{"compound": "La2O2(CO3)", "space_group": "Ama2", "method": "HSE06", "calculated direct band gap [eV]": 5.49}
{"compound": "C6N16", "space_group": "P63/m", "method": "HSE06", "calculated direct band gap [eV]": 3.62}
{"compound": "Cu2Hg3S4", "space_group": "P21/c", "method": "r²SCAN", "magnetic moment [μB per atom]": 0.00}
{"compound": "ZrCoSi", "space_group": "Pnma", "system": "double counting: fixed, kelvin: 600", "method": "r2SCAN+DMFT at 600 K with a fixed double counting, paramagnetic", "PM-state E_gap (DMFT) [eV]": 0.0, "maximum persistent local magnetic moment along one axis in the paramagnetic state (DMFT) [μ_B]": 0.16}